Calculations on the neutral Cu_i defect in Ag8Cu (P-3m1) (36-atom supercell, Ag-rich conditions) with optPBE-vdW (remark: doubtful: it includes the strain energy of another functional's geometry) yield a defect formation energy of 1.53 eV.
With PET-MAD-S 1.6 (machine-learned potential), we obtain for Sc8Se (P-62m) a volume of 23.3 Å³/atom.
With rVV10, we obtain for an atomically thin sheet of WMoTe4 (Cmm2) (3 monolayers) a cleavage energy of 0.44 J/m2.
With hybrid DFT (HSE06), we obtain for the neutral V_In defect (12-fold site) in Y3NiIn5 (P31m) (27-atom host supercell) a density of states within about 0.4 eV of the Fermi level of 0.333 states/eV per atom.